First-principles data

compound	space group	method	remark	enthalpy of mixing ΔH_mix from the Pmm2 end members Cd4Se2STe and Zn4Se2STe [meV/atom]
ordered Zn0.25Cd0.75Se0.5S0.25Te0.25	Pm, monoclinic	HSE06+D3(BJ)	doubtful: it includes the strain energy of another functional's geometry	5.215